First-principles data

1. antipolar orthorhombic (Pbca) HfO2 with Sc on 12.5% of the cation sites and compensating vacancies on 3.12% of the O sites, clamped to the polar phase's (001) plane at 0% biaxial strain, in its own lowest orientation, one quasi-random Hf28Sc4O62 cell: HSE06 on r²SCAN+rVV10 geometries (remark: not checked against measurements) relative energy (polar Pca2_1 film = 0) -5.4 meV per formula unit
2. P substituting for Al at the coincidence interface of Al-terminated θ-CuAl2(001) with Ti(0001), Γ = 1/1.08 atoms/nm², 3:15 interface supercell, twisted by 15°, Ti lattice strained 0.1% and -3.6%: r2SCAN meta-GGA (remark: this method missed its lab check; an idealized interface, with no sites tried inside the Ti; the partner has distorted; may depend strongly on the coverage; the host has moments that may be an artifact; the interface was relaxed in a higher electronic state; the conductor would break within itself first; the fracture surfaces are metastable) ΔW_sep per solute atom (Rice-Wang), solute on the Ti fracture surface, negative for embrittlement -0.99 eV, change in work of separation per area for cleavage that leaves the solute on titanium -0.15 J/m^2
3. clean Al(111), surface Al atom (bonded to 9 Al, and to Al of the adsorbate; level with the adsorbate-free surface's top heavy atom; one of 2 alike) beside the adsorbed product of the step AlMe2(OiPr) → AlMe(OiPr)* + Me*, surface concentration Γ = 0.91 nm⁻²: r²SCAN+rVV10 (remark: the product may have lower forms) d_min(Al–Al) 2.76 angstrom, d_max(Al–Al) 2.97 angstrom, Al–Al(adsorbate) bond length 2.64 angstrom
4. B on Si's site with added H near the interface of nitrided SiO2 on 4H-SiC(11-20), interface 1, depth 1.9 Å on the 4H-SiC side: r2SCAN meta-GGA (remark: one site in one model; this method missed its lab check) equilibrium N-H bond length, charge state 0 1.024 angstrom, N-H stretch harmonic vibrational frequency in the 0 charge state 3397 cm⁻¹, anharmonic N-H stretch LVM frequency, charge state 0 3250 cm⁻¹, harmonic ω(N-D) at charge state 0 2482 cm⁻¹, ν_anh(N-D), charge 0 2403 cm⁻¹
5. β-Si3N4, silicon-site vanadium, charge 0, spin 1/2, about Cs symmetry, nucleus: V with 4 N at 1.84 to 1.87 Å, part of the defect and with the most spin: PBEsol on HSE06 geometries (remark: transition-metal guests' couplings missed their lab check; the orbital term is left out, and may be large) Fermi contact contribution to the ⁵¹V hyperfine coupling -75.8 MHz, axial anisotropy (A_∥ − A_iso)/2 of the ⁵¹V hyperfine tensor 90.4 MHz
6. third transition state in the aqueous cleavage of the Si-N bond of Si(NHSiH3)(NH2)2-NHSiH3 (a cluster model of silicon nitride) by HF2⁻ with NH4⁺, 3 further explicit waters, etchant at 1 mol/L, its parts already together, associative path; at this point: Si-F forms: ωB97M-V/SMD//B3LYP-D4 Wiberg index of the scissile Si–N bond to the leaving group 0.73, central Si atomic charge (IAO) 1.77 e, partial charge on the leaving nitrogen from intrinsic atomic orbital analysis -1.20 e, forming-bond Si–F Wiberg index 0.11
7. elementary step CH3CH2CH* → CH3CH2C* + H* on the Si-terminated (210) surface of HfSi (cell with b < c < a): rev-vdW-DF2 (remark: not checked against measurements) energy change of the surface reaction, each species adsorbed on its own 0.40 eV
8. ZrO2 + 12.5 at.% Ce (cation basis), orthorhombic Pbca, antipolar, polar-phase (001) in-plane lattice, ε_∥ = +2%, this phase in its lowest-energy epitaxial orientation, single quasirandom Zr28Ce4O64 supercell: r²SCAN+rVV10 Q_Bader(Ce), mean 2.41 e, Q_Bader(Zr), mean 2.69 e, Q_Bader(O), mean -1.33 e
9. GaN(0001), with three F for every four top Ga atoms, reaction GaBr2* + F* + HBr(g) → GaBr3* + HF(g) at a top Ga atom (originally bonded to 3 N and 3 F), 1.40 nm² cell: HSE06-D3(BJ)//r²SCAN+rVV10 (remark: not checked against measurements; a state may be metastable; the polar slab has an unscreened field) ligand-uptake reaction energy -0.76 eV
10. amorphous InGaZnO_x (In/Ga/Zn molar ratio 2/1/1), O atom (neighbours Ga at 1.90 Å (which has 3 O), Zn at 1.91 Å (4 O), In at 2.12 Å (5 O); 2.48 Å from the defect) at an O vacancy holding one H (charge -1; as H on metal; the missing O was bonded to 1 In, 1 Ga and 1 Zn; nearest metals Ga at 1.5 Å, In at 1.8 Å, Zn at 2.1 Å, In at 3.6 Å and In at 3.6 Å): LAK on r²SCAN geometries (remark: such values missed their lab check; a learned potential made the glass; it may ionize in a larger cell; metals trap two of the electrons, and in HSE06 such forms are almost never as stable as charge +1) ¹⁷O quadrupole coupling constant (C_Q) 4.31 MHz, quadrupolar asymmetry parameter η_Q 0.66
11. tetragonal niobium nitride Nb4N3 [I4/mmm, #139], oxygen interstitial migration, ground state O_N with the N atom pushed out, fast direction lying in (001), p(H2O) = p(H2) = 1 bar, infinite dilution, compound formation suppressed: r²SCAN + harmonic transition-state theory (remark: not checked against measurements; the lowest interstitial has a host atom off its site, which may take a high barrier to reach; in the undisturbed crystal it would dissolve less, bind to vacancies more strongly and perhaps move faster; one saddle of the network is mostly a move of host atoms, with an assumed prefactor; a lower path may have been missed; reaching this path from the most stable site may cost more; beyond the dilute limit, so only a formal value) log₁₀[Φ/(atoms m⁻¹ s⁻¹)] at 100 °C -19.8, log₁₀[Φ/(atoms m⁻¹ s⁻¹)] at 400 °C -1.8, log₁₀[Φ/(atoms m⁻¹ s⁻¹)] at 800 °C 6.7
12. alpha-quartz SiO2, Zr_{Si}-Zr_{Si}, most stable configuration of each charge state: r2SCAN meta-GGA (remark: the pair may not be bound; not checked against measurements) (+/0) donor level above the valence band 0.03 eV